Simulation summary

crystal; space group; theory; ΔEf [eV atom⁻¹]; lab value
Be4WN4; R3m; PBE; -0.90; -
Ba2 Hg2 I2 O3; P-1, #2; r2SCAN; -1.64; -
Br3 H4 N1 Ni1; I4/mcm, #140; r2SCAN; -0.58; -
strontium digermanide; P6/mmm, #191; r2SCAN; -0.48; -
keatite (silicon dioxide); P4₃2₁2, #96; r2SCAN; -3.01; SiO2 (cristobalite): formation enthalpy = -909.5 kJ/mol, or -3.142 eV/atom (298 K)
ordered PBr₀.₅Cl₃.₅; P2₁, #4; r²SCAN+rVV10; -0.74; -
lead(IV) fluoride; P6₂22, #180; r2SCAN; -1.98; PbF4 (I4/mmm): formation enthalpy = -222.3 kcal/mol (single crystal, 298 K)
(SCl3)(SO3Cl); P-1; r²SCAN+D4; -0.71; -
Li17Cr7O24; C2; r2SCAN; -2.20; -
Li2Cu3Al; R-3m; r2SCAN; -0.14; -
Be2 La1 Pt3; P6/mmm, #191; PBE; -0.95; -
Rb5LiC36F6; Pm; r²SCAN+rVV10; -0.70; -
sulvanite Cu₃NbTe₄; P-43m, #215; HSEsol; -0.40; -
AuCu3-type LuPd₃; -; PBE; -0.88; -
Cs2 Pt3 Se4; Fmmm, #69; r²SCAN+rVV10; -0.81; -
Os1 Ta1; Pm-3m, #221; r2SCAN; -0.26; -
Fe5 Na2 O9; P-3m1, #164; r2SCAN; -1.62; -
Au1 In1 Mg1; F-43m, #216; r2SCAN; -0.46; -
Ag1 Ge1 Li3; P-6m2, #187; r²SCAN+rVV10; -0.14; -
Ce3 Co7 P5; I-4m2, #119; r2SCAN; -0.90; -
Ga1 Ni8 Ti1; P4/m, #83; r²SCAN+rVV10; -0.23; -
KCaF3; R3c; r²SCAN+rVV10; -3.75; -
NaPdPt; Cmcm; r2SCAN; -0.26; -
Au1 Cl2 Tl1; I4/mcm, #140; r2SCAN; -0.76; -
Mn1 Ni1 Pd1; I4mm, #107; r2SCAN; -0.22; -
K5Co3O8; P1; r²SCAN+U; -1.33; -
Cs1 F6 Pd2; Imma, #74; r2SCAN; -1.86; -
KPdO3; R-3; r2SCAN; -0.74; -
Bi1 Hg1 Na1; P6₃/mmc, #194; r2SCAN; -0.21; -
Ag2 Ba1 Sb4; Fddd, #70; r2SCAN; -0.32; -
I1 O4 P1 Th1; Cmcm, #63; r²SCAN+rVV10; -2.86; -
KHg4F5; I4/mmm; r2SCAN; -1.55; -